First-principles data

Compound; Symmetry; System; Method; Remark; ¹⁷O isotropic hyperfine coupling constant [MHz]; ¹⁷O anisotropic hfi parameter (A∥ − a)/2 [MHz]
monoclinic hafnium oxide; P2₁/c; osmium at the hafnium position, charge +2, spin 1, about C1 symmetry, nucleus: O with 1 Os at 2.02 Å and 3 Hf at 2.23 to 2.35 Å, 2.02 Å from the atom with the most spin; r2SCAN on HSE06 geometries; in a test radical the isotropic part was over 25% off the all-electron value; -7.63; -4.57